DFT results

BiNbLi₂O₆ (space group No. 146), +4.5% biaxial (0001) strain at constant perpendicular cell length
functional: MACE-MPA-0 (machine-learned potential)
energy relative to the unstrained structure: 33.39 meV per atom
direction-averaged in-plane stress σ_ip (positive for tension): 8.695 GPa

tantalum disulphide, isolated sheet, in-plane ε_xx = ε_yy = +0.8%
functional: DFT (PBE)
electron work function: 5.07 eV

hexagonal FeGe (space group P6/mmm), spins ferromagnetic
functional: DFT (r2SCAN)
remark: doubtful: it includes the strain energy of another functional's geometry
E_form: 0.01 eV atom⁻¹

NbZrO₄ (space group No. 4)
functional: MACE-MPA-0 (machine-learned potential)
remark: without LO-TO splitting
highest-frequency Γ mode without LO–TO splitting: 606 cm^-1

Hf₂ZrSr₃O₉ (space group No. 123), (001) plane strained biaxially by -3%
functional: DFT (PBEsol)
computed minimum direct band gap: 3.615 eV

Ge₂BiSbTe₅ (space group No. 1), 56% unlike-species pairs, P1 ordering
functional: MACE-MPA-0 (machine-learned potential)
B_0: 20 GPa

Sn₂Cu₃Ni₂Co (space group No. 6)
functional: DFT (PBE)
remark: doubtful: it includes the strain energy of another functional's geometry
E_form: 0.01 eV atom⁻¹

Co₈Sb₃As (space group No. 99)
functional: DFT (PBEsol)
crystal density: 9.448 g/cm3
mean nearest-neighbour (NN) spacing: 2.445 Å
unit cell dimension a: 3.684 Å
lattice constant c: 11.81 Å
mean distance between the Co site and its first-shell neighbors: 2.547 Å

tetragonal copper cadmium germanium selenide, (110) plane strained biaxially by +1.5%
functional: DFT (r2SCAN)
energy relative to the unstrained structure: 3.367 meV per atom
direction-averaged in-plane stress σ_ip (positive for tension): 1.609 GPa

GaSi₁₁ (space group No. 8)
functional: DFT (PBEsol)
crystal density: 3.443 g/cm3
mean nearest-neighbour (NN) spacing: 2.476 Å
unit cell dimension a: 14.49 Å
lattice parameter b: 4.879 Å
lattice constant c: 5.250 Å
conventional-cell β: 100.3 deg

HgTa₃ (space group No. 221)
functional: DFT (PBE)
cell volume per atom: 18.5 Å^3/atom

BAl₇N₈ (space group No. 156)
functional: DFT (PBE)
directionally averaged hole effective mass (harmonic mean): 0.936 m_0

NbTa₂VO₈ (space group No. 65), -3% biaxial (010) strain at constant perpendicular cell length
functional: rSCAN
mean density of states in a window of roughly ±0.4 eV centred on E_F: 0.339 states/eV per atom
near-E_F spin polarization: 38.71 %
largest atomic spin magnetic moment: 2.058 Bohr magnetons

orthorhombic calcium dichloride (space group No. 58)
functional: PBE0
computed minimum direct band gap: 7.757 eV
experiment: band gap = 10.5 eV (single crystal, XPS and quantum yield)

Au₃LaBa₂O₇ (space group No. 47)
functional: MACE-MPA-0 (machine-learned potential)
cell volume per atom: 16.8 Å^3/atom

K2TaNbO6 (space group Fm-3m)
functional: DFT (PBEsol)
crystal density: 5.900 g/cm3
mean nearest-neighbour (NN) spacing: 2.154 Å
unit cell dimension a: 7.960 Å
average K-site bond length (3 nearest neighbors): 2.814 Å

t-elemental selenium
functional: optB88-vdW
lowest q = 0 optical phonon frequency ν_opt (minus sign if imaginary): 115.4 cm^-1

Ti₃Zr₂N₅ (space group No. 166), (0001) plane strained biaxially by -3%
functional: DFT (PBEsol)
unit cell dimension a: 2.989 Å
lattice constant c: 38.58 Å
crystal density: 6.609 g/cm3
mean nearest-neighbour (NN) spacing: 2.123 Å
minimum first-shell distance around N: 2.090 Å
d_max from N to its first coordination shell: 2.237 Å

Sn₂Si₃CGe₄ (space group No. 160), under 6 GPa pressure
functional: rev-vdW-DF2
mean density of states in a window of roughly ±0.2 eV centred on E_F: 0.160 states/eV per atom

Ga₄TeSe₃ (space group No. 10), (001) plane strained biaxially by +4.5%
functional: r²SCAN+D3(BJ)
cell volume per atom: 27.7 Å^3/atom

MnFe₃B₂ (space group No. 42)
functional: PET-OMat-S (machine-learned potential)
B_0: 155 GPa

Ga₂TeSe (space group No. 164), +3.6% biaxial (0001) strain at constant perpendicular cell length
functional: PET-OMAD-S+D3(BJ) (machine-learned potential)
energy relative to the unstrained structure: 20.88 meV per atom
direction-averaged in-plane stress σ_ip (positive for tension): 3.340 GPa

ScInN2 (space group C2/m), +2.25% biaxial strain in the (001) plane
functional: DFT (LDA)
cell volume per atom: 12.0 Å^3/atom

alpha-NaFeO2-type NaInO2 (space group R-3m)
functional: DFT (LDA)
computed energy gap: 2.15 eV
experiment: band gap = 3.9 eV (powder)